First-principles data

Compound & Symmetry & Case & Theory & Remark & Result \\
\hline
La$_{4}$Zr$_{3}$O$_{12}$ & #148 & - & TPSS & - & hole mass (harmonic mean over directions) 1.170 m_e \\
Sr$_{2}$ZrTiO$_{6}$ & #87 & under biaxial strain of +1.5% in the (110) plane & GGA-PBE & doubtful & hole mass (harmonic mean over directions) 2.104 m_e \\
Na$_{3}$NbO$_{8}$ & #121 & under biaxial strain of +1% in the (001) plane & GGA-PBE & - & volume 13.2 Å³ per atom \\
Nb$_{2}$W$_{2}$S$_{7}$Se & #6 & uniaxial strain ε = -3.6% along [100] & PBE+D3(BJ) & - & longest distance from Se to its first shell of neighbours 2.572 Å; mean transverse strain 0.652 % \\
Sc$_{2}$AlGaO$_{6}$ & #146 & under biaxial strain of +3.6% in the (0001) plane & GGA-PBEsol & - & computed band gap 3.63 eV \\
SnSi$_{3}$C$_{2}$Ge$_{2}$ & #8 & - & GGA-PBE & - & volume 16.4 Å³ per atom \\
Pb2ZrSnO6 & Amm2 & - & GGA-PBEsol & - & volume 14.1 Å³ per atom \\
Ir4CdAlB4 & C2/m & - & GGA-PBEsol & - & density 13.53 g/cm³; mean distance to the nearest neighbour 2.240 Å; lattice constant a 12.96 Å; lattice constant b 2.920 Å; lattice constant c 6.367 Å; β of the conventional cell 104.2 ° \\